{"compound": "Ir(cyclo[C(CH2CH2)CHCHCHCH])(chd) adsorbed on Ir(100)", "system": "chd: 1,3-cyclohexadiene", "method": "RPBE//rev-vdW-DF2", "remark": "the same calculation in rev-vdW-DF2 missed its lab check; an adsorbate's ring lies on the surface, and has nearly left its metal; some starts fell apart, so it may be short-lived", "formation energy w.r.t. Ir(s) + CH4(g) + H2(g) [eV]": 14.03}